{"compound": "Ru(10-10) with 1.1 Br per nm² on its terrace", "system": "etch step *Ru + *Br → RuBr(g) (the Ru is an adatom, and takes Br from the terrace), 0.92 nm² cell", "method": "r2SCAN+rVV10", "remark": "its electronic state is in doubt; r2SCAN+rVV10's magnetism here may be an artefact", "r(Ru-Br) at the TS, bond formed [angstrom]": 3.42, "r(Ru-Br) at the TS, bond broken [angstrom]": 3.34, "lower bound on ν‡, the imaginary frequency at the saddle point [cm-1]": 68}